Simulation summary

Crystal & Symmetry & Case & Method & Remark & Result \\
\hline
La-Sn compound La2Sn5 & P2/m & - & r2SCAN meta-GGA & - & a 4.634 Å; cell length b 4.718 Å; c lattice constant 18.42 Å \\
Pd5Ge & C2/m & (110) surface, 4.4 Å film & HISS & - & density of states N(E) averaged over approximately E_F ± 0.2 eV 0.381 states/eV per atom \\
Al5Si & P-62m & (10-10) surface, 4.2 Å film & HSE06 hybrid DFT & - & computed band gap 0.00 eV \\
Ca3Ag3Ga & P-1 & - & DFT-LDA & - & density of states N(E) averaged over approximately E_F ± 0.4 eV 0.585 states/eV per atom \\
Hf-Co-Ni-In compound HfCoNiIn & F-43m & (110) surface plane, 6.6 Å thick film & HSEsol & - & density of states N(E) averaged over approximately E_F ± 0.2 eV 0.270 states/eV per atom; spin polarization near the Fermi level 9.43 %; maximum spin magnetic moment on a single atom 1.693 μB \\
zirconium nickel silicide Zr6NiSi5 & Amm2 & mid pair & DFT-LDA & doubtful: it includes the strain energy of another functional's geometry & pair interaction energy (negative = attractive) 0.387 eV \\
yttrium gallium copper oxide YGaCu2O4 & Imm2 & - & r2SCAN meta-GGA & - & hole conductivity effective mass (directional harmonic mean) 3.722 m_e; enthalpy of mixing ΔH_mix from the P63/mmc end members YCuO2 and GaCuO2 92.82 meV/atom \\
Mn-Ga compound MnGa12 & Im-3 & (001) surface plane, 3.7 Å thick film & HSE06 hybrid DFT & - & computed band gap 0.00 eV \\
Ga2NAs & Pm & neutral As-on-N antisite (site 2 of 3), 24-atom cell & BEEF-vdW & - & density of states N(E) averaged over approximately E_F ± 0.4 eV 0.084 states/eV per atom \\
Cd5STe4 & Cm & As substituting for Te (site 4 of 4), 1 in 12 & HSE06 hybrid DFT & doubtful: it includes the strain energy of another functional's geometry & energy of substitution 1.99 eV \\
Cu4Hg2Sn2SeSTe6 & Cm & - & DFT-LDA & doubtful: it includes the strain energy of another functional's geometry & enthalpy of mixing ΔH_mix from the Cm end members Cu2HgSnSeTe3 and Cu2HgSnSTe3 0.813 meV/atom \\
strontium aluminum phosphide Sr3Al2P4 & C2/c & Ti_Al center, 12.5% Ti substitution & r2SCAN meta-GGA & - & net spin magnetisation per cell 1 μB; maximum spin magnetic moment on a single atom 0.658 μB \\
CdZn5S2Se4 & P1 & Fe_Zn center (site 5 of 5), 1/10 substitution & HSE06 hybrid DFT & - & computed widest gap in the density of states around E_F 2.433 eV; computed E_LUMO − E_HOMO 2.433 eV; net spin magnetisation per cell 4 μB; maximum spin magnetic moment on a single atom 3.565 μB \\
titanium niobium carbide Ti2Nb2C3 & P-1 & Nb_Ti^{0} center, 28-atom cell, chemical potentials of the pure elements & SevenNet-0 (machine-learned potential) & - & energy of formation 0.66 eV \\
calcium platinum oxide CaPt2O4 & P42/mmc & Pt_Ca^{0} center, 28 atoms/cell & r2SCAN meta-GGA & - & average outward displacement of the defect's nearest neighbors -0.201 Å; maximum displacement of a host atom from its unrelaxed position 0.386 Å \\
Au-Cu compound Au13Cu2 & P-1 & - & MACE-MPA-0 (machine-learned potential) & - & volume 17.4 A^3/atom \\